Computed values

Crystal, Symmetry, System, Theory, Average nearest-neighbor distance [Å], Height difference between the highest and lowest nuclei in the film [Å], Smallest interatomic separation [Å]
ordered MoAs0.5P0.5, Pmn21, "(100) slab, 5.0 Å thick layer", PBE, 2.432, 3.674, 2.350